Simulation summary

[PBEsol] Dy-doped polar orthorhombic ZrO2 (Pca2₁) with Dy on 6.25% of cation sites and charge-compensating vacancies on 1.56% of O sites, stress-free, one quasi-random Zr30Dy2O63 cell, uniform polarization reversal with the polar and spacer layers swapping roles (remark: not checked against measurements): energy barrier for polarization reversal = 32.5 meV per formula unit, end-point energy difference of the switching path (final minus initial) at fixed dopant arrangement = 16.5 meV per formula unit, spontaneous polarization P_s (half the switched charge along c) = 48.2 μC/cm2